crystal; case; functional; remark; closest bonding distance of adsorbate O to surface In [Å]; closest bonding distance of adsorbate C to surface O [Å]; largest Δr(C–O) upon adsorption [Å]; largest Δr(Co–C) upon adsorption [Å]; largest Co-Co bond length change upon adsorption [Å]
dicobalt hexacarbonyl tert-butylacetylene adsorbed on hydroxylated bixbyite In2O3(111), with 3.4 bridging OH per nm²; 0.56 intact molecules per nm²; r²SCAN+rVV10; a bond of the surface opens; 2.24; 1.26; 0.206; 0.134; 0.013